Simulation summary

compound	case	theory	remark	result
clean amorphous Al2O3	C atom (in C2H3O2; bonded to 3 H and C) of reacted acetic acid (split into C2H3O2 (on Al) and H (on O)), areal coverage of 0.90 per square nanometer	r2SCAN+rVV10	one small patch, and a learned potential made the glass; other products may be lower	bond length C-H 1.09 Å; bond length C-C 1.50 Å; height above the adsorbate-free surface's top heavy atom 3.8 Å
amorphous HfO2 with a surface OH density of 6.7 nm⁻²	C atom (in a molecule with no bond to the surface; bonded to 3 H and Si; one of 6 alike) of intact adsorbed SiMe3(NHSiMe3), areal coverage of 0.84 per square nanometer	r2SCAN+rVV10	one small patch, and a learned potential made the glass	bond length C-H 1.09 Å; bond length C-Si 1.87 Å; height above the adsorbate-free surface's top heavy atom 0.1 Å
TMS-functionalized α-cristobalite SiO2(101) with 2.4 O-TMS and 2.4 OH per nm²	C atom (in a molecule with no bond to the surface; bonded to 3 H and C) of intact adsorbed BuPO3H2, areal coverage of 0.61 per square nanometer	r2SCAN+rVV10	one of several forms of this termination	bond length C-H 1.09 Å; bond length C-C 1.52 Å; height above the adsorbate-free surface's top heavy atom 2.6 Å
bare GaN(10-10) surface	C atom (bonded to 2 H, C and Al, and to Ga of the surface) of intact adsorbed AlEt3, areal coverage of 1.01 per square nanometer	r2SCAN+rVV10	at best metastable, as a reacted form is lower	bond length C-H 1.10 Å; bond length C-C 1.54 Å; bond length C-Al 2.23 Å; bond length C-Ga (to the surface) 2.18 Å; height above the adsorbate-free surface's top heavy atom 2.1 Å
bare β-Si3N4(0001)	C atom (bonded to H, 2 C and Ru; one of 6 alike) of intact adsorbed Ru(EtCp)2, coverage 0.67 per nm²	r2SCAN+rVV10	the surface is metastable, as it has a lower form; partly dissociated, with a bond stretched by over 18%	bond length C-H 1.09 Å; shortest bond length C-C 1.45 Å; longest bond length C-C 1.56 Å; bond length C-Ru 2.17 Å; height above the adsorbate-free surface's top heavy atom 2.1 Å
amorphous InGaZnO4 with a surface OH density of 6.9 nm⁻²	C atom (in C2H5Al; bonded to 3 H and C) of the adsorbed product of the step O-H* + O-AlEt2* → (O)2AlEt* + C2H6 (earlier: AlEt3 monomer binds at O-H and loses Et as C2H6), areal coverage of 0.86 per square nanometer	r2SCAN+rVV10	one small patch, and a learned potential made the glass; the surface is metastable, as it has a lower form; the product may have lower forms	bond length C-H 1.10 Å; bond length C-C 1.54 Å; height above the adsorbate-free surface's top heavy atom 0.9 Å
dimerized Si(100) (2×1) with a monolayer of F, one on each dimer atom	C atom (bonded to H, 2 C and Zr; one of 5 alike) of intact adsorbed ZrCp(NMe2)3, areal coverage of 0.85 per square nanometer	r2SCAN+rVV10	at best metastable, as a reacted form is lower	bond length C-H 1.08 Å; shortest bond length C-C 1.41 Å; longest bond length C-C 1.42 Å; bond length C-Zr 2.50 Å; height above the adsorbate-free surface's top heavy atom 3.8 Å
bare TiN(100) surface	C atom (in C4H12NSi; bonded to 2 H, N and C; one of 2 alike) of the adsorbed product of the step SiH2(NEt2)2 → SiH2(NEt2)* + NEt2*, areal coverage of 0.86 per square nanometer	r2SCAN+rVV10	the program warned about the relaxation's electronic state; the product may have lower forms	bond length C-H 1.09 Å; bond length C-N 1.48 Å; bond length C-C 1.52 Å; height above the adsorbate-free surface's top heavy atom 3.2 Å
Ru(0001), with a full layer of H in fcc hollows	C atom (bonded to 3 H and C; one of 3 alike) of intact adsorbed (3-aminopropyl)triethoxysilane, coverage 0.63 per nm²	r2SCAN+rVV10	at best metastable, as a reacted form is lower	bond length C-H 1.09 Å; bond length C-C 1.51 Å; height above the adsorbate-free surface's top heavy atom 4.1 Å
hydroxylated wurtzite ZnO(0001) (5.6 bridging OH/nm²)	C atom (in C5H15N2Sn; bonded to 3 H and Sn) of the adsorbed product of the step O-H* + SnMe(NMe2)3 → O-SnMe(NMe2)2* + HNMe2, areal coverage of 0.92 per square nanometer	r2SCAN+rVV10	the slab has an unscreened polarization field; the product may have lower forms	bond length C-H 1.09 Å; bond length C-Sn 2.18 Å; height above the adsorbate-free surface's top heavy atom 1.8 Å
clean cubic TaN(100) in a distorted geometry	C atom (bonded to 3 H and C; one of 8 alike) of intact adsorbed Ti(OiPr)4, areal coverage of 0.65 per square nanometer	r2SCAN+rVV10	the thin slab distorts; the surface is metastable, as it has a lower form	bond length C-H 1.09 Å; bond length C-C 1.52 Å; height above the adsorbate-free surface's top heavy atom 2.8 Å